Calculated properties

GeC2O6 in C222, orthorhombic / r²SCAN / density ρ 3.391 g cm⁻³ / ⟨dNN⟩ 1.418 Å / cell parameter a 4.438 Å / b lattice parameter 8.258 Å / c-axis lattice parameter 5.148 Å / mean bond length between the C site and its 4 nearest neighbours 1.389 Å
silicon(IV) selenide (SiSe2) in P6_3/mmc, hexagonal / PBE+D3(BJ) / density ρ 5.217 g cm⁻³ / ⟨dNN⟩ 2.548 Å / cell parameter a 3.468 Å / c-axis lattice parameter 11.37 Å / shortest distance between silicon and a neighbouring atom 2.548 Å [expt.: SiSe2 (Ibam): density = 3.65 g/cm³]